compound  symmetry  case  method  remark  result
wurtzite aluminum nitride  -  oxygen dopant on a nitrogen site, in the q = +1 charge state  DFT (PBEsol)  -  on-site force constant of O (softest direction) 12.0 eV/Å²; on-site force constant of O (intermediate direction) 12.2 eV/Å²; on-site force constant of O (stiffest direction) 12.2 eV/Å²
BuSH adsorbed on bare NiSi(010), in the setting Pnma, whose b is the shortest axis  -  non-dissociative adsorption, θ = 0.89 nm⁻²  r²SCAN+rVV10  the thin slab distorts; the surface is metastable, as it has a lower form; at best metastable, as a reacted form is lower in r2SCAN+rVV10  deformation energy of the surface 0.16 eV; deformation energy of the adsorbate 0.05 eV; interaction energy of the deformed adsorbate and surface -1.56 eV; nonlocal dispersion term of the adsorption energy -0.45 eV
InGaZnO4  P2/m  Al on Zn's site next to N on O's site, Ga and Zn ordered in rows, charge +1, spin 1/2, on the O site with 2 Ga and 2 Zn at a mean 2.03 Å, about Cs symmetry, nucleus: O with 1 Al at 1.84 Å and 3 In at 2.22 to 2.23 Å, 2.7 Å from the atom with the most spin  PBEsol on HSE06 geometries  -  isotropic ¹⁷O hyperfine coupling a -6.54 MHz; axial ¹⁷O hyperfine coupling b (A∥ = a + 2b) -7.86 MHz; quadrupole coupling eQVzz/h of ¹⁷O 0.26 MHz; net spin on the atom (in its Voronoi cell) 0.047 electrons
interstitial H in amorphous In-Ga-Zn oxide (In:Ga:Zn = 1:4:1)  -  mean over samples  HISS + transition-state theory with r²SCAN prefactors  a learned potential made the glass; the activation energy is too high, to judge by measurements  log10 of the defect's diffusivity in cm²/s (at 100 °C, Fermi level at the conduction band minimum, with trapping at charge -1) -24.4; log10 of the defect's diffusivity in cm²/s (at 200 °C, Fermi level at the conduction band minimum, with trapping at charge -1) -19.5; log10 of the defect's diffusivity in cm²/s (at 300 °C, Fermi level at the conduction band minimum, with trapping at charge -1) -16.3; log10 of the defect's diffusivity in cm²/s (at 400 °C, Fermi level at the conduction band minimum, with trapping at charge -1) -14.0
dissociation of adsorbed MoO₂(NH₂)Cl₂ into adsorbed MoO₂(NH₂)Cl and Cl on Mo/N-terminated β-Mo₂N(001)  -  -  rev-vdW-DF2  this method puts whole depositions too far uphill  reaction energy (each species adsorbed separately) -1.18 eV
gas-phase DEA reaction AlCl₂(AsH₃) + e⁻ → AlCl(AsH₃)⁻ + Cl  -  -  ωB97M-V//ωB97X-D3(BJ)  not checked against measurements  thermochemical threshold energy at 0 K 3.06 eV
GaN(0001) (0.75 ML OH and 0.25 ML H₂O filling the Ga top sites) + 1.0 HCl adsorbed per nm²  -  removal of one surface atom as NH3(g), 1.05 nm² surface cell  RPBE//r²SCAN+rVV10  not checked against measurements; an upper bound; the polar slab has an unscreened field; the starting surface has a lower form  removal energy (at the easiest site found, with any ligands taken from the surface) 0.66 eV
gas-phase reaction CdMe2 + NH3 → CdMe(NH2) + CH4  -  -  PBE0-D3(BJ)  not checked against measurements; a structure keeps a stray imaginary mode; the barrier from the reactants' complex may be much higher  activation enthalpy at 298 K (one step, from separated reactants) 112.5 kJ/mol; activation entropy at 298 K and 1 bar (one step, from separated reactants) -118 J/(mol K)
aqueous conversion of [Ag(SO4)(H2O)3]⁻ (distorted tetrahedral, singlet, ligand bound by 1 sulfuryl O) to [Ag(SO4)(H2O)2]⁻ (T-shaped, singlet, ligand bound by 1 sulfuryl O)  -  balanced by liquid water; ligand, in any protonation state: sulfate  r²SCAN-D4/SMD//B3LYP-D4 with no outer waters  not checked against measurements; a structure keeps a stray imaginary mode  standard Gibbs energy change at 25 °C 0.7 kJ/mol
amorphous SiO₂ film surface with an areal OH density of 4.1/nm²  -  tris(dimethylamino)silane adsorbed, 1.45 nm² supercell  HSE06-D3(BJ)//r²SCAN+rVV10  not checked against measurements; one patch of a glass that a learned potential made; the slab has a lower form  molecular adsorption energy (negative if bound) -1.34 eV
complex of one oxygen vacancy and 2 additional hydrogen atoms near the boundary between an amorphous Al₂O₃ film and bixbyite-phase In₂O₃(001)  -  distance from interface 1 into the amorphous Al₂O₃: 1.2 Å  hybrid DFT (HSE06)  one site in one model; a lower structure may be missing; the passivant doesn't stay bonded at the defect; includes a wider rearrangement of the stack; its depth differs with its charge; not checked against measurements  binding energy (positive if bound) relative to 2 free H atoms (Fermi level at the VBM of bixbyite In2O3) 10.29 eV; binding energy (positive if bound) relative to 2 free H atoms (Fermi level at mid-gap of bixbyite In2O3) 7.68 eV; binding energy (positive if bound) relative to 2 free H atoms (Fermi level at the CBM of bixbyite In2O3) 5.08 eV
monoclinic GaAl₇N₈  #8  sodium dopant on a gallium site, alloy with an ordered atomic arrangement  hybrid DFT (HSE06)  the host's gap may be too narrow  transition level above valence band (-1/-2) 1.84 eV; transition level below conduction band (-1/-2) 3.39 eV